Simulation summary

Ce3N2Te2 in C2/m, #12
functional: DFT (r2SCAN)
ω_p: 0.45 eV
Fermi velocity v_F (rms): 0.31 ×10⁵ m/s
resistivity–mean free path product (ρλ): 100 ×10⁻¹⁶ Ω m²
lowest plasma frequency ω_p: 0.31 eV
largest principal plasma frequency: 0.56 eV
ρλ along the most favorable axis: 71.4 ×10⁻¹⁶ Ω m²

BaSb2 in P2_1/m, #11
functional: r2SCAN+rVV10
ω_p: 0.81 eV
Fermi velocity v_F (rms): 3.26 ×10⁵ m/s
resistivity–mean free path product (ρλ): 267 ×10⁻¹⁶ Ω m²
lowest plasma frequency ω_p: 0.58 eV
largest principal plasma frequency: 0.97 eV
ρλ along the most favorable axis: 209 ×10⁻¹⁶ Ω m²

Mn5Ge3 in C2/c
functional: DFT (r2SCAN)
ω_p: 3.17 eV
Fermi velocity v_F (rms): 3.15 ×10⁵ m/s
resistivity–mean free path product (ρλ): 19.6 ×10⁻¹⁶ Ω m²
lowest plasma frequency ω_p: 3.02 eV
largest principal plasma frequency: 3.30 eV
ρλ along the most favorable axis: 19.2 ×10⁻¹⁶ Ω m²

Zn3Ru2Ca in P6/mmm, #191
functional: DFT (r2SCAN)
ω_p: 4.31 eV
Fermi velocity v_F (rms): 5.91 ×10⁵ m/s
resistivity–mean free path product (ρλ): 16.8 ×10⁻¹⁶ Ω m²
lowest plasma frequency ω_p: 2.59 eV
largest principal plasma frequency: 6.50 eV
ρλ along the most favorable axis: 8.03 ×10⁻¹⁶ Ω m²

Ba3Zr2S6 in R-3c
functional: r2SCAN+rVV10
ω_p: 1.39 eV
Fermi velocity v_F (rms): 2.72 ×10⁵ m/s
resistivity–mean free path product (ρλ): 77.8 ×10⁻¹⁶ Ω m²
lowest plasma frequency ω_p: 0.87 eV
largest principal plasma frequency: 2.08 eV
ρλ along the most favorable axis: 40.6 ×10⁻¹⁶ Ω m²

Ir2La4Ca in Ima2, #46
functional: DFT (r2SCAN)
ω_p: 1.67 eV
Fermi velocity v_F (rms): 2.03 ×10⁵ m/s
resistivity–mean free path product (ρλ): 38.9 ×10⁻¹⁶ Ω m²
lowest plasma frequency ω_p: 1.62 eV
largest principal plasma frequency: 1.74 eV
ρλ along the most favorable axis: 36.9 ×10⁻¹⁶ Ω m²

Nb7B6C3 in Cmmm, #65
functional: DFT (r2SCAN)
ω_p: 3.04 eV
Fermi velocity v_F (rms): 4.62 ×10⁵ m/s
resistivity–mean free path product (ρλ): 26.8 ×10⁻¹⁶ Ω m²
lowest plasma frequency ω_p: 2.08 eV
largest principal plasma frequency: 3.58 eV
ρλ along the most favorable axis: 20.4 ×10⁻¹⁶ Ω m²

Y4PtSn8 in Pmm2
functional: DFT (r2SCAN)
ω_p: 3.74 eV
Fermi velocity v_F (rms): 6.36 ×10⁵ m/s
resistivity–mean free path product (ρλ): 23.9 ×10⁻¹⁶ Ω m²
lowest plasma frequency ω_p: 2.13 eV
largest principal plasma frequency: 4.59 eV
ρλ along the most favorable axis: 16.5 ×10⁻¹⁶ Ω m²

LuEu2S3 in P-3m1, #164
functional: DFT (r2SCAN)
ω_p: 3.28 eV
Fermi velocity v_F (rms): 5.60 ×10⁵ m/s
resistivity–mean free path product (ρλ): 26.4 ×10⁻¹⁶ Ω m²
lowest plasma frequency ω_p: 2.10 eV
largest principal plasma frequency: 3.73 eV
ρλ along the most favorable axis: 20.8 ×10⁻¹⁶ Ω m²

In2ZnPdRh2Zr3 in Amm2, #38
functional: DFT (r2SCAN)
ω_p: 3.05 eV
Fermi velocity v_F (rms): 3.23 ×10⁵ m/s
resistivity–mean free path product (ρλ): 18.7 ×10⁻¹⁶ Ω m²
lowest plasma frequency ω_p: 2.08 eV
largest principal plasma frequency: 4.34 eV
ρλ along the most favorable axis: 10.1 ×10⁻¹⁶ Ω m²

Ga2Pd5Mg12 in C2/m, #12
functional: DFT (r2SCAN)
ω_p: 4.52 eV
Fermi velocity v_F (rms): 6.86 ×10⁵ m/s
resistivity–mean free path product (ρλ): 17.4 ×10⁻¹⁶ Ω m²
lowest plasma frequency ω_p: 3.94 eV
largest principal plasma frequency: 4.97 eV
ρλ along the most favorable axis: 14.6 ×10⁻¹⁶ Ω m²

U2KSe6 in Immm, #71
functional: r2SCAN+rVV10
ω_p: 3.61 eV
Fermi velocity v_F (rms): 11.0 ×10⁵ m/s
resistivity–mean free path product (ρλ): 42.9 ×10⁻¹⁶ Ω m²
lowest plasma frequency ω_p: 0.15 eV
largest principal plasma frequency: 6.26 eV
ρλ along the most favorable axis: 14.3 ×10⁻¹⁶ Ω m²

Cu3Sr2 in Cmcm, #63
functional: DFT (r2SCAN)
ω_p: 4.16 eV
Fermi velocity v_F (rms): 6.01 ×10⁵ m/s
resistivity–mean free path product (ρλ): 18.6 ×10⁻¹⁶ Ω m²
lowest plasma frequency ω_p: 3.57 eV
largest principal plasma frequency: 4.76 eV
ρλ along the most favorable axis: 14.7 ×10⁻¹⁶ Ω m²

YSrSi3 in Cmcm, #63
functional: DFT (r2SCAN)
ω_p: 3.29 eV
Fermi velocity v_F (rms): 4.36 ×10⁵ m/s
resistivity–mean free path product (ρλ): 21.2 ×10⁻¹⁶ Ω m²
lowest plasma frequency ω_p: 2.25 eV
largest principal plasma frequency: 4.64 eV
ρλ along the most favorable axis: 11.3 ×10⁻¹⁶ Ω m²

Zr6C2N in P-31m
functional: DFT (r2SCAN)
ω_p: 3.15 eV
Fermi velocity v_F (rms): 3.12 ×10⁵ m/s
resistivity–mean free path product (ρλ): 17.1 ×10⁻¹⁶ Ω m²
lowest plasma frequency ω_p: 2.67 eV
largest principal plasma frequency: 3.36 eV
ρλ along the most favorable axis: 15.7 ×10⁻¹⁶ Ω m²

Ga2Ni9Co in P4/mmm, #123
functional: DFT (r2SCAN)
ω_p: 4.15 eV
Fermi velocity v_F (rms): 3.51 ×10⁵ m/s
resistivity–mean free path product (ρλ): 12.4 ×10⁻¹⁶ Ω m²
lowest plasma frequency ω_p: 3.64 eV
largest principal plasma frequency: 4.38 eV
ρλ along the most favorable axis: 11.0 ×10⁻¹⁶ Ω m²

Cu2LaSb2O4Te2 in I4/mmm, #139
functional: r2SCAN+rVV10
ω_p: 2.72 eV
Fermi velocity v_F (rms): 5.23 ×10⁵ m/s
resistivity–mean free path product (ρλ): 37.4 ×10⁻¹⁶ Ω m²
lowest plasma frequency ω_p: 0.69 eV
largest principal plasma frequency: 3.29 eV
ρλ along the most favorable axis: 25.8 ×10⁻¹⁶ Ω m²

La4Pd5Cu2 in P2/m
functional: DFT (r2SCAN)
ω_p: 2.84 eV
Fermi velocity v_F (rms): 3.66 ×10⁵ m/s
resistivity–mean free path product (ρλ): 24.5 ×10⁻¹⁶ Ω m²
lowest plasma frequency ω_p: 2.73 eV
largest principal plasma frequency: 2.92 eV
ρλ along the most favorable axis: 22.0 ×10⁻¹⁶ Ω m²

AlMn4Mo in F-43m, #216
functional: DFT (r2SCAN)
ω_p: 2.35 eV
Fermi velocity v_F (rms): 2.10 ×10⁵ m/s
resistivity–mean free path product (ρλ): 20.5 ×10⁻¹⁶ Ω m²

ZnBe6Rh5 in Immm, #71
functional: DFT (r2SCAN)
ω_p: 5.00 eV
Fermi velocity v_F (rms): 6.63 ×10⁵ m/s
resistivity–mean free path product (ρλ): 14.1 ×10⁻¹⁶ Ω m²
lowest plasma frequency ω_p: 4.54 eV
largest principal plasma frequency: 5.77 eV
ρλ along the most favorable axis: 11.9 ×10⁻¹⁶ Ω m²

Pd4Ni3 in C2/m, #12
functional: DFT (r2SCAN)
ω_p: 5.17 eV
Fermi velocity v_F (rms): 3.68 ×10⁵ m/s
resistivity–mean free path product (ρλ): 9.53 ×10⁻¹⁶ Ω m²
lowest plasma frequency ω_p: 5.01 eV
largest principal plasma frequency: 5.43 eV
ρλ along the most favorable axis: 8.43 ×10⁻¹⁶ Ω m²

Pt3IrBa8 in R-3m, #166
functional: r2SCAN+rVV10
ω_p: 2.57 eV
Fermi velocity v_F (rms): 4.89 ×10⁵ m/s
resistivity–mean free path product (ρλ): 37.5 ×10⁻¹⁶ Ω m²
lowest plasma frequency ω_p: 2.39 eV
largest principal plasma frequency: 2.65 eV
ρλ along the most favorable axis: 35.8 ×10⁻¹⁶ Ω m²

Al8Au4YSi in I4/mmm, #139
functional: DFT (r2SCAN)
ω_p: 4.34 eV
Fermi velocity v_F (rms): 7.55 ×10⁵ m/s
resistivity–mean free path product (ρλ): 21.1 ×10⁻¹⁶ Ω m²
lowest plasma frequency ω_p: 3.55 eV
largest principal plasma frequency: 4.68 eV
ρλ along the most favorable axis: 18.4 ×10⁻¹⁶ Ω m²

SnRh2Ca in P4/mmm, #123
functional: DFT (r2SCAN)
ω_p: 3.12 eV
Fermi velocity v_F (rms): 5.60 ×10⁵ m/s
resistivity–mean free path product (ρλ): 29.9 ×10⁻¹⁶ Ω m²
lowest plasma frequency ω_p: 2.80 eV
largest principal plasma frequency: 3.69 eV
ρλ along the most favorable axis: 20.8 ×10⁻¹⁶ Ω m²